{"compound": "B3N2P", "space_group": "No. 44", "system": "biaxially strained by +1.2% in the (100) plane", "method": "GGA-PBEsol", "longest distance from P to its first shell of neighbours [Å]": 1.936, "strain normal to the (100) plane [%]": -0.320}
{"compound": "orthorhombic tungsten diphosphide", "system": "biaxially strained by -1% in the (001) plane", "method": "r²SCAN", "longest distance from P to its first shell of neighbours [Å]": 2.154, "strain normal to the (001) plane [%]": 0.672}